DFT results

When the band of the bend of SiH bonded to B, C and two Si (the lower in wavenumber of 2 such; one mode per cell) at the reacting site after the step BH3(g) → BH2* + H* (at the two atoms of one dimer (bare Si and bare C)) on clean Si(001)-2×1 (2.4 nm² cell) is calculated with r2SCAN+rVV10 (remark: the product may have lower forms), the harmonic wavenumber is 636 cm-1 and the harmonic wavenumber with D in place of H is 460 cm-1. We ran PBE0-D3(BJ)//ωB97X-D3(BJ) on the ligand redistribution InCl₃(g) + SiH₂I₂(g) → InCl₂I(g) + SiH₂ClI(g) (remark: not checked against measurements) and found that its reaction enthalpy at 298 K is -42.6 kJ/mol. When one O atom on free-standing graphene with a divacancy whose 4 rim atoms each carry one H is calculated with r2SCAN+rVV10 (remark: r2SCAN+rVV10 missed the one such barrier measured; a trap on the path costs more to leave; only between two bound sites, not for getting free), the barrier to pass through the sheet from where it lands is 1.12 eV. We ran DFT-r2SCAN on a Zn atom (bonded to 4 O; 3.47 Å from the defect) at an O vacancy holding one H (charge +1; as H on metal; the missing O was bonded to 1 Ga and 3 Zn; nearest metals Zn at 1.9 Å, Ga at 2.0 Å, Zn at 2.0 Å, Zn at 2.4 Å and Zn at 3.1 Å) in gallium zinc oxide (amorphous, 1 Ga per 5 Zn) (remark: such values missed their lab check; a learned potential made the glass; the sign means little, as η is near 1) and found that its quadrupole coupling C_Q of ⁶⁷Zn is -30.0 MHz and its field-gradient asymmetry η is 0.95.